DFT results

formula; case; theory; remark; result
amorphous oxide with a metal composition of In:Ga:Zn = 2:1:3; "In atom (bonded to 5 O; to 6 O without the defect; 3.33 Å from the defect) at interstitial H (charge +1; as a hydroxyl; nearest metals In at 2.6 Å, Ga at 2.6 Å, In at 2.7 Å, In at 3.1 Å and In at 3.2 Å)"; r2SCAN; "such values missed their lab check, which had only other elements; a learned potential made the glass; includes a lasting rearrangement of the glass"; "¹¹⁵In quadrupolar coupling constant C_Q -362 MHz; EFG asymmetry parameter η 0.16"
amorphous In-Ga-Zn oxide (In:Ga:Zn = 5:1:6); In atom (bonded to 5 O at 2.07 to 2.21 Å), defect-free, quenched sample 5; r2SCAN with semicore states; "such values missed their lab check, which had only other elements; a learned potential made the glass"; ¹¹⁵In quadrupolar coupling constant C_Q -228 MHz
amorphous indium-gallium oxide (2:1 In:Ga); "In atom (bonded to 5 O; to 6 O without the defect; 2.39 Å from the defect) at an O vacancy (charge +2; the missing O was bonded to 3 In and 1 Ga; nearest metals In at 2.4 Å, Ga at 2.5 Å, In at 2.5 Å, In at 2.6 Å and Ga at 3.3 Å)"; r2SCAN; "such values missed their lab check, which had only other elements; a learned potential made the glass; includes a lasting rearrangement of the glass"; "¹¹⁵In quadrupolar coupling constant C_Q 361 MHz; EFG asymmetry parameter η 0.47"
amorphous oxide with a metal composition of In:Ga:Zn = 4:1:1; "In atom (bonded to 6 O; 2.48 Å from the defect) at interstitial H (charge -1; as a hydroxyl; nearest metals Zn at 2.5 Å, In at 2.5 Å, In at 2.7 Å, In at 2.8 Å and In at 3.0 Å)"; LAK on r2SCAN geometries; "such values missed their lab check, which had only other elements; a learned potential made the glass; metals trap two of the electrons, and in HSE06 such forms are almost never as stable as charge +1; includes a lasting rearrangement of the glass"; ¹¹⁵In quadrupolar coupling constant C_Q -278 MHz
amorphous In-Zn oxide (In:Zn = 5:1); "In atom (bonded to 6 O; 3.92 Å from the defect) at an O vacancy with one H 2.8 Å away (charge -1; as H on metal; the missing O was bonded to 3 In; the metals nearest to the vacant site are In at 1.5 Å, In at 1.9 Å, In at 2.3 Å, In at 2.8 Å and In at 3.4 Å)"; LAK on r2SCAN geometries; "such values missed their lab check, which had only other elements; a learned potential made the glass; metals trap two of the electrons, and in HSE06 such forms are almost never as stable as charge +1"; ¹¹⁵In quadrupolar coupling constant C_Q 162 MHz
amorphous oxide with a metal composition of In:Ga:Zn = 2:3:1; "In atom (bonded to 6 O; 3.45 Å from the defect) at an O vacancy with one H 2.6 Å away (charge -1; as H on metal; the missing O was bonded to 3 In; the metals nearest to the vacant site are In at 1.5 Å, In at 2.0 Å, In at 2.3 Å, Ga at 3.1 Å and Zn at 3.2 Å)"; r2SCAN; "such values missed their lab check, which had only other elements; a learned potential made the glass; metals trap two of the electrons, and in HSE06 such forms are almost never as stable as charge +1"; "¹¹⁵In quadrupolar coupling constant C_Q 253 MHz; EFG asymmetry parameter η 0.69"
amorphous oxide with a metal composition of In:Ga:Zn = 3:2:1; "In atom (bonded to 6 O; 3.66 Å from the defect) at an O vacancy (charge 0; the missing O was bonded to 1 In, 2 Ga and 1 Zn; nearest metals Ga at 1.8 Å, In at 1.8 Å, Zn at 2.5 Å, Ga at 2.5 Å and Ga at 3.5 Å)"; HSE06 on r2SCAN geometries; "such values missed their lab check, which had only other elements; a learned potential made the glass"; ¹¹⁵In quadrupolar coupling constant C_Q -122 MHz
amorphous form of In2O3; In atom (bonded to 5 O at 2.09 to 2.23 Å) (the higher in coupling of 2 such), defect-free, quenched sample 7; r2SCAN with semicore states; "such values missed their lab check, which had only other elements; a learned potential made the glass"; ¹¹⁵In quadrupolar coupling constant C_Q 285 MHz
amorphous indium-gallium oxide (3:1 In:Ga); "In atom (bonded to 6 O; to 5 O without the defect; 2.72 Å from the defect) at interstitial H (charge +1; as a hydroxyl; nearest metals In at 2.7 Å, In at 2.7 Å, In at 2.8 Å, Ga at 3.1 Å and In at 3.5 Å)"; LAK on r2SCAN geometries; "such values missed their lab check, which had only other elements; a learned potential made the glass"; ¹¹⁵In quadrupolar coupling constant C_Q 180 MHz
amorphous indium-zinc oxide (1:1 In:Zn); "In atom (bonded to 5 O and 1 H; to 5 O without the defect; 1.93 Å from the defect) at an O vacancy holding two H (charge 0; as two H on metals; the missing O was bonded to 3 In; nearest metals In at 1.9 Å, In at 2.3 Å, In at 2.4 Å, Zn at 3.2 Å and Zn at 3.3 Å)"; HSE06 on r2SCAN geometries; "such values missed their lab check, which had only other elements; a learned potential made the glass; includes a lasting rearrangement of the glass"; ¹¹⁵In quadrupolar coupling constant C_Q 230 MHz
amorphous indium-zinc oxide (1:3 In:Zn); In atom (bonded to 6 O at 2.13 to 2.44 Å), defect-free, quenched sample 6; r2SCAN with semicore states; "such values missed their lab check, which had only other elements; a learned potential made the glass"; ¹¹⁵In quadrupolar coupling constant C_Q 299 MHz
amorphous oxide with a metal composition of In:Ga:Zn = 2:1:1; "In atom (neighbours O at 2.06, 2.15, 2.20 and 2.25 Å; H at 1.77 Å; nearest metal Zn at 3.03 Å; 1.77 Å from the defect) at an O vacancy with one H 2.6 Å away (charge -1; as H on metal; the missing O was bonded to 2 In and 2 Zn; the metals nearest to the vacant site are Zn at 1.6 Å, In at 1.9 Å, In at 2.1 Å, Zn at 2.5 Å and Zn at 3.5 Å)"; LAK on r2SCAN geometries; "such values missed their lab check, which had only other elements; a learned potential made the glass; metals trap two of the electrons, and in HSE06 such forms are almost never as stable as charge +1"; "¹¹⁵In quadrupolar coupling constant C_Q 242 MHz; EFG asymmetry parameter η 0.71"
reduced-density amorphous InGaZnO4 (ρ = 4.75 g cm⁻³); "In atom (bonded to 6 O; 3.64 Å from the defect) at interstitial H (charge +1; as a hydroxyl; nearest metals Ga at 2.4 Å, Zn at 2.6 Å, In at 2.7 Å, Ga at 3.2 Å and Zn at 3.3 Å)"; HSE06 on r2SCAN geometries; "such values missed their lab check, which had only other elements; a learned potential made the glass; includes a lasting rearrangement of the glass"; ¹¹⁵In quadrupolar coupling constant C_Q -202 MHz
amorphous indium-zinc oxide (1:2 In:Zn); In atom (bonded to 6 O at 2.11 to 2.41 Å), defect-free, quenched sample 4; LAK on r2SCAN geometries; "such values missed their lab check, which had only other elements; a learned potential made the glass; the sign means little, as η is near 1"; ¹¹⁵In quadrupolar coupling constant C_Q 185 MHz
amorphous In-Ga oxide (In:Ga = 1:2); "In atom (bonded to 6 O; 3.98 Å from the defect) at an O vacancy holding one H (charge -1; as H on metal; the missing O was bonded to 1 In and 2 Ga; nearest metals Ga at 1.7 Å, Ga at 1.9 Å, In at 2.2 Å, In at 3.2 Å and Ga at 3.5 Å)"; HSE06 on r2SCAN geometries; "such values missed their lab check, which had only other elements; a learned potential made the glass; the structure isn't a minimum in HSE06; metals trap two of the electrons, and in HSE06 such forms are almost never as stable as charge +1"; ¹¹⁵In quadrupolar coupling constant C_Q -162 MHz
amorphous oxide with a metal composition of In:Ga:Zn = 3:1:1; "In atom (neighbours O at 2.13, 2.13, 2.16, 2.20 and 2.31 Å; H at 2.02 Å; nearest metal Ga at 3.02 Å; 2.02 Å from the defect) at an O vacancy holding one H (charge -1; as H on metal; the missing O was bonded to 4 In; nearest metals In at 2.2 Å, In at 2.3 Å, In at 2.5 Å, In at 2.6 Å and Ga at 3.5 Å)"; r2SCAN; "such values missed their lab check, which had only other elements; a learned potential made the glass; it may ionize in a larger cell; metals trap two of the electrons, and in HSE06 such forms are almost never as stable as charge +1"; "¹¹⁵In quadrupolar coupling constant C_Q 154 MHz; EFG asymmetry parameter η 0.26"
amorphous In-Zn oxide (In:Zn = 2:1); "In atom (bonded to 5 O; 3.40 Å from the defect) at an O vacancy holding one H (charge +1; as H on metal; the missing O was bonded to 3 In and 1 Zn; nearest metals In at 2.1 Å, In at 2.2 Å, In at 2.5 Å, Zn at 2.7 Å and In at 3.6 Å)"; HSE06 on r2SCAN geometries; "such values missed their lab check, which had only other elements; a learned potential made the glass; includes a lasting rearrangement of the glass"; ¹¹⁵In quadrupolar coupling constant C_Q 213 MHz
amorphous oxide with a metal composition of In:Ga:Zn = 1:1:2; In atom (bonded to 6 O at 2.10 to 2.47 Å), defect-free, quenched sample 7; r2SCAN with semicore states; "such values missed their lab check, which had only other elements; a learned potential made the glass"; ¹¹⁵In quadrupolar coupling constant C_Q 280 MHz
amorphous In-Ga-Zn oxide (In:Ga:Zn = 2:1:2); "In atom (bonded to 5 O; 3.17 Å from the defect) at interstitial H (charge -1; as H on metal; nearest metals Zn at 1.7 Å, Zn at 1.7 Å, In at 3.2 Å, In at 3.2 Å and Zn at 3.5 Å)"; HSE06 on r2SCAN geometries; "such values missed their lab check, which had only other elements; a learned potential made the glass; usually not the lowest form at this charge"; ¹¹⁵In quadrupolar coupling constant C_Q 323 MHz
amorphous oxide with a metal composition of In:Ga:Zn = 1:2:1; "In atom (with a share of the trapped electrons; neighbours O at 2.11, 2.11 and 2.24 Å; nearest metal In at 2.91 Å; 3.6 Å from the defect) at an O vacancy holding one H (charge -1; as H on metal; the missing O was bonded to 1 In and 2 Ga; nearest metals Ga at 1.9 Å, Ga at 1.9 Å, Zn at 3.0 Å, Ga at 3.1 Å and Ga at 3.2 Å)"; r2SCAN; "such values missed their lab check, which had only other elements; a learned potential made the glass; it may ionize in a larger cell; metals trap two of the electrons, and in HSE06 such forms are almost never as stable as charge +1; includes a lasting rearrangement of the glass"; "¹¹⁵In quadrupolar coupling constant C_Q -324 MHz; EFG asymmetry parameter η 0.79"
amorphous oxide with a metal composition of In:Ga:Zn = 1:4:1; In atom (bonded to 6 O at 2.09 to 2.60 Å), defect-free, quenched sample 4; r2SCAN with semicore states; "such values missed their lab check, which had only other elements; a learned potential made the glass"; ¹¹⁵In quadrupolar coupling constant C_Q 266 MHz
amorphous oxide with a metal composition of In:Ga:Zn = 5:1:3; "In atom (bonded to 5 O; to 6 O without the defect; 2.17 Å from the defect) at an O vacancy (charge +2; the missing O was bonded to 1 In and 3 Zn; nearest metals Zn at 2.2 Å, In at 2.2 Å, Zn at 2.3 Å, Zn at 2.3 Å and In at 2.8 Å)"; LAK on r2SCAN geometries; "such values missed their lab check, which had only other elements; a learned potential made the glass"; ¹¹⁵In quadrupolar coupling constant C_Q 154 MHz
amorphous indium-gallium oxide (1:1 In:Ga); "In atom (bonded to 6 O; 3.79 Å from the defect) at an O vacancy with one H 2.1 Å away (charge -1; as H on metal; the missing O was bonded to 2 In and 1 Ga; the metals nearest to the vacant site are Ga at 1.6 Å, In at 2.0 Å, In at 2.2 Å, In at 3.7 Å and Ga at 3.7 Å)"; LAK on r2SCAN geometries; "such values missed their lab check, which had only other elements; a learned potential made the glass; it may ionize in a larger cell; metals trap two of the electrons, and in HSE06 such forms are almost never as stable as charge +1; the sign means little, as η is near 1"; ¹¹⁵In quadrupolar coupling constant C_Q -195 MHz
amorphous oxide with a metal composition of In:Ga:Zn = 1:3:2; "In atom (bonded to 5 O; 3.44 Å from the defect) at an O vacancy (charge +2; the missing O was bonded to 1 In and 2 Ga; nearest metals Ga at 2.4 Å, In at 2.5 Å, Ga at 2.5 Å, Zn at 2.9 Å and Zn at 3.3 Å)"; r2SCAN; "such values missed their lab check, which had only other elements; a learned potential made the glass"; "¹¹⁵In quadrupolar coupling constant C_Q -191 MHz; EFG asymmetry parameter η 0.11"